DFT results

| crystal | space group | system | method | remark | result | expt. |
|---|---|---|---|---|---|---|
| GdCmCd₄ | No. 191 | - | DFT (r2SCAN) | - | ρ_calc 9.54 g/cm3; energy relative to the most stable decomposition products 0 meV/atom; atomization energy per atom 2.35 eV/atom; DOS(E_F) 0.61 per eV per atom | - |
| NiSc₂RuTe₂ | No. 122 | - | r2SCAN+rVV10 | - | atomic volume 20 Å³ per atom | - |
| sederholmite (NiSe) | - | (112̄1) slab | DFT (r2SCAN) | may be polar | E_surf 0.8 J/m2 | - |
| Ti₃TaRe₄ | No. 229 | - | DFT (r2SCAN) | - | E_form -0.5 eV/atom | - |
| GdMo₅O₈ | No. 14 | - | r2SCAN+U | - | maximum on-site magnetic moment 6.87 μ_B; magnetisation μ_0M 0.00 T; energy by which FM order is favored over the best competing order -269 meV per magnetic atom | - |
| OsBeGe | No. 107 | - | r2SCAN with the gap of HSE06, with independent particles | - | n_max at 1550 nm 4.01 | - |
| 1T-MoS2 | P-3m1 | (01-12) surface | r2SCAN+rVV10 | perhaps lowered by a distortion | E_surf 0.3 J/m2 | - |
| CaBiTe₄(011̄4) surface | No. 164 | - | DFT (r2SCAN) | - | E_surf 0.3 J/m2 | - |
| Ba₃Ir₂O₉(112̄0) surface | No. 160 | - | DFT (r2SCAN) | - | E_surf 0.7 J/m2 | - |
| wurtzite SiC | - | - | r2SCANh | - | theoretical band gap 3.2 eV | band gap 3.2 eV (2H) |
| Gd₂W₂O₉ | No. 14 | - | DFT (r2SCAN) | - | bulk modulus B_0 132 GPa | - |
| GeS | No. 166 | temperature: 300, bands: hse06, carriers: holes, doping: 19 | strained cells' stresses (r2SCAN+rVV10) | - | longitudinal elastic stiffness given to AMSET 67 GPa | - |
| TaO(AsO₄) | No. 9 | - | DFT (r2SCAN) | - | ε(0) 31 | - |
| PbHfO4 | Cmmm | - | DFT (r2SCAN) | - | bulk modulus B_0 183 GPa | - |
| Y₄Mg₃In₁₄Sn₃N₂₄ | No. 143 | - | DFT (r2SCAN) | without scattering by electrons | isotropic average of the lattice thermal conductivity tensor at 300 K without isotopic disorder (phonon Boltzmann equation, r2SCAN meta-GGA) 9.22 W m-1 K-1 | - |
| TbInF₄(310) surface | No. 8 | - | DFT (r2SCAN) | - | E_surf 0.3 J/m2 | - |